Computed values

Q: What does full matrix elements in PBEsol, on HSE06's bands give for PbCl2-type BaBrCl [Pnma]?
A: The μe from full e–ph matrix elements is 8 cm²/(V s) and the full-matrix-element hole mobility is 1 cm²/(V s).